According to r²SCAN+D3(BJ), the point defect P_N (site 4 of 5) in rhombohedral ordered Sc0.25In0.25Al0.5N (No. 166) (dopant: P, 3.12%) has a calculated maximum gap around the Fermi energy of 1.289 eV and a calculated electronic gap between occupied and empty levels of 1.289 eV. According to r2SCAN, Hf substituting for Ta (8-fold site) in Ta4Al3 (P6/mmm) (1 in 16) has a DOS within ~0.4 eV of EF of 0.679 states/eV per atom. At the PBEsol level, orthorhombic MgPd2As (100) (No. 63) (8.3 Å thick layer) shows a calculated band gap Eg of 0.00 eV. According to HSE06, the point defect Mg_In in tetragonal AuAgIn (No. 107) (dopant: Mg, 11.1%) has a DOS within ~0.4 eV of EF of 0.259 states/eV per atom. According to r²SCAN+D3(BJ), tetragonal ordered ZrIn0.5Al0.5 (No. 119) has a DOS within ~0.4 eV of EF of 0.569 states/eV per atom. At the rMS-RPBEl level, tetragonal Ti3PdNi2 (110) (No. 123) (7.9 Å thick layer) shows a work function of 3.89 eV. According to r²SCAN+D3(BJ), Sn4S5SeTe2 (Pm) has a DOS within ~0.4 eV of EF of 0.190 states/eV per atom. At the PET-OMat-S (machine-learned potential) level, the point defect Cu_Mg (10-fold site) in orthorhombic Mg5YPt (No. 63) (1 of 30 replaced) shows a substitution energy E_sub of 0.30 eV. At the optB88-vdW level, the point defect Cl_Se in rhombohedral ordered PbS0.25Se0.25Te0.5 (No. 166) (1 of 4 replaced) (remark: doubtful: it includes the strain energy of another functional's geometry) shows a substitution energy E_sub of -0.38 eV. According to MS0, cubic CoNi7 (No. 225) (remark: doubtful: it includes the strain energy of another functional's geometry) has a mixing energy relative to Ni and Co in the Fm-3m structure of -60.58 meV/atom. At the DD-r²SCANH level, cubic HfVF6 (No. 225) shows a calculated electronic gap between occupied and empty levels of 6.441 eV and a largest atomic spin magnetic moment of 2.493 Bohr magnetons. At the PET-OMAD-S (machine-learned potential) level, tetragonal Hf8Sn (No. 139) shows an atomic volume of 21.5 Å³ per atom.